Crystal & Space group & observed & Method & Result \\
\hline
LiNbO2 & R3m, No. 160 & - & DFT-r2SCAN & modulus of rigidity 83 GPa; Young's modulus E 213 GPa \\
HgBeTe2 & I-42d, No. 122 & - & HSE06 with spin-orbit coupling, on the junction's k-mesh & calculated SOC-included band gap of the junction's host crystal 1.53 eV \\
SrCu2Se6 & Pnnm & - & r2SCAN+rVV10 & total magnetic moment per atom 0.00 μB per atom \\
CoScI & F-43m, No. 216 & - & DFT-r2SCAN & largest local moment 0.62 Bohr magnetons; saturation magnetization 0.12 T; spin polarization ratio at the Fermi energy (absolute value) 22 %; energetic preference for ferromagnetism over the lowest-lying alternative ordering 14 meV per magnetic atom \\
InGaP2 & F-43m, No. 216 & Ga0.5In0.5P (alloy, F-43m): band gap 1.9 eV (298 K, direct, random alloy (disordered Ga/In)) & DFT-HSE06 & calculated band-gap energy 1.48 eV \\
NaPd3Tl5 & P6/mmm & - & DFT-r2SCAN & bulk elastic modulus 50 GPa \\
Mg3ZnO4 & Pm-3m, No. 221 & - & DD-RSH-CAM with spin-orbit coupling & calculated DD-RSH-CAM Eg(min. direct) − Eg(fundamental) 0.83 eV \\
ThZrSe6 & Pm, No. 6 & - & r2SCAN+rVV10 & average volume per atom 26.6 Å³/atom \\
BiIn2GaO5 & P-6m2, No. 187 & - & r2SCAN, from the optical spectrum & plasma frequency of the Drude term 4.69 eV \\
Ba8Bi6O21 & P-1 & - & DFT-r2SCAN & width of the transparency window above the lowest plasmon 0.25 eV; width of the hyperbolic energy window 0.00 eV; chroma √(a*² + b*²) 7; L* value 48; redness (a*) 5; color coordinate b* 5 \\
A-La2O3 & - & band gap 5.4 eV & DFT-HSE06 & calculated band-gap energy 5.28 eV \\
AgHg2GaS4 & Pmn2_1, No. 31 & - & DFT-r2SCAN & volumetric mass density 6.18 g/cm3; ΔE vs. competing phases 17 meV/atom; cohesive energy of the solid 2.73 eV per atom \\